compound  symmetry  functional  volume [Å³/atom]
rhombohedral Fe3Ti2P2  R3m  PBEsol+U  11